| Compound | System | Theory | Remark | Bader charge on H [e] |
|---|---|---|---|---|
| hydrogen–vacancy complex (one H in V_O) in amorphous InGaZnO4 quenched at a rate of 3 K ps⁻¹ | q = 0, H–In = 1.77 Å, H–Ga = 1.94 Å, nearest O at 2.30 Å from H | DFT (r2SCAN) | a learned potential made the glass | -0.44 |